Within r2SCAN+rVV10, a freestanding (001)-oriented antipolar Pbca Hf₀.₅Zr₀.₅O₂ thin film with a thickness of 6 cation layers ((hkl) relative to a 10.0 Å × 5.2 Å × 5.1 Å cell, planes alternately Hf and Zr, adsorbate-free, 2 Y on Hf sites with 1 V_O per 53 Å² cell, dopants in the first cation layer) (remark: not checked against measurements; includes a lasting rearrangement of the host) is found to have a dissolution energy of bixbyite Y₂O₃ with displaced host cations forming monoclinic HfO₂ of -0.374 eV per Y and a Δ(E_vac,near − E_vac,far) on doping (faces near to and far from the dopants) of -0.11 eV.
Within LDA on r2SCAN+rVV10 geometries, an M-phase (P21/c) ZrO₂ (1̄11) film with 6 layers of metal ions and vacuum on both sides (2×1, no adsorbates, 2 Y_Zr + 1 V_O / 89 Å², dopants mid-film) (remark: not checked against measurements) is found to have a dissolution energy of bixbyite Y₂O₃ with displaced host cations forming monoclinic ZrO₂ of 0.660 eV per Y and a magnitude of the doping-induced change in the vacuum-level step of 0.13 eV.
a free-standing (0001) film of 7 cation layers cut from wurtzite (P63mc) GaN (2×2 cell, with 3 × (OH⁻ added on the positive face and H⁺ added on the negative face), doped with 1 Y for Ga per 35 Å² cell, dopants in the middle layers) was studied in PBEsol on r2SCAN+rVV10 geometries (remark: not checked against measurements), where its solution energy (taking up rock-salt YN and giving off wurtzite GaN) equals 1.922 eV per Y.
an M-phase (P21/c) HfO₂ (001) film with 6 layers of metal ions and vacuum on both sides (2x1 cell, bare film, Y-doped at 1 Hf sites with 1 interstitial H, cell area 53 Å², dopants in the 2nd cation layer) was studied in LDA on r2SCAN+rVV10 geometries (remark: not checked against measurements; includes a move of the H to the surface), where its energy of solution with bixbyite Y₂O₃ and H₂O as reactants and monoclinic HfO₂ as product equals -1.065 eV per Y and its Δ(E_vac,near − E_vac,far) on doping (faces near to and far from the dopants) equals -0.96 eV.
Within one-shot HSE06 on r2SCAN+rVV10 orbitals and geometries, the 7-cation-layer free-standing (0001) slab of hexagonal wurtzite AlN (P63mc) (2×2 cell (33 Å²), OH⁻ on the +P face and H⁺ on the −P face, 3 each, 1 Y-for-Al substitution(s) in the outermost cation layer at the −P surface) (remark: not checked against measurements; includes a lasting rearrangement of the host) is found to have a solution energy (taking up rock-salt YN and giving off wurtzite AlN) of 2.565 eV per Y.